First-principles data

Au3O6Sb in Cmmm was studied in DFT (PBEsol), where its volume equals 13.4 Å³ per atom. Within HISS, Nb2O5Sr in Cmmm is found to have a volume of 12.1 Å³ per atom.